Simulation summary

Task: estimate the r2SCAN+rVV10 result for C4H6AgN3(110) surface in I-42d (H-terminated, with H, a half-occupied layer of C, H, N, C, H, CN, a half-occupied layer of C, NH, AgH and H beneath, from the bulk band edges).
Answer: electron affinity χ 2.53 eV

Q: What does r2SCAN with HSE06 band edges give for the point defect N_i in Al3 Ga1 N4 in Pm?
A: The (0/-) CTL above the VBM is 2.80 eV and the (0/-) CTL below the CBM is 2.13 eV.

Q: What does r²SCAN give for the Si_Al–Mg_Al complex in alpha-Al2O3 in R-3c (remark: some electrons of Mg_Al–Si_Al(-4) may be the host's own; some electrons of Si_Al(-3) may be the host's own)?
A: The E_bind (Mg_Al (q = -1) + Si_Al (q = -3) ⇌ (Mg_Al-Si_Al) (q = -4), positive = bound) is -0.60 eV.

Q: What does r2SCAN+rVV10 give for Ge and Sr on each other's sites in Sr3GeO in Pnma (charge: 0)?
A: The site-exchange energy for two neighboring atoms is 6.95 eV.

Task: estimate the r²SCAN result for the (100) surface of SrEr2O4 in Pnma (ending in half a plane of Sr over O).
Answer: surface energy γ 1.24 J m⁻²

Q: What does HSE06 give for Ti on Hf's site in HfZrO4 in Pc (an ordered alloy)?
A: The (+/0) CTL above the VBM is 0.53 eV, the (+/0) CTL below the CBM is 5.05 eV, the (0/-) CTL above the VBM is 3.70 eV, the (0/-) CTL below the CBM is 1.88 eV, the (-/2-) CTL above the VBM is 5.09 eV and the (-/2-) CTL below the CBM is 0.50 eV.

Q: What does DD-RSH-CAM give for the point defect v_S in S3 Sb4 Se3 in Pmc21 (2b (0.5, 0.45, 0.27)) (remark: further charges may be stable)?
A: The (2+/0) CTL above the VBM is 1.06 eV and the (2+/0) CTL below the CBM is 0.38 eV.

Q: What does r2SCAN+rVV10 with HSE06 band edges give for the point defect Pb_Bi in orthorhombic Bi2Se3 in Pnma (Wyckoff position 4c at (0.01, 0.25, 0.17), growth conditions giving the defect its lowest formation energy)?
A: The midgap formation energy is 0.34 eV.

Q: What does r2SCAN with HSE06 band edges give for a dysprosium-on-tin substitution in TiSn$_{3}$O$_{8}$ in Immm, orthorhombic (Wyckoff position 2b at (0, 0.5, 0.5)) (remark: further charges may be stable)?
A: The PL FWHM (300 K, electron capture, initial charge 0) is 0.65 eV.

Task: estimate the r²SCAN result for O6 Sb2 W1(100) surface in P-1 (Sb-terminated, with O and O beneath, from the bulk band edges).
Answer: electron affinity χ 4.15 eV

Q: What does r²SCAN give for the neutral point defect v_Sn in O20 Sn7 Ti3 in Cmmm (Sn-rich growth conditions, 4l position at fractional coordinates 0, 0.5, 0.1)?
A: The change in total magnetic moment is 0.0 Bohr magnetons.

Task: estimate the r2SCAN+rVV10 result for Br2 K4 O1(101) surface in I4/mmm (terminated by a half-occupied layer of K, with Br beneath, from the bulk band edges).
Answer: electron affinity χ 1.21 eV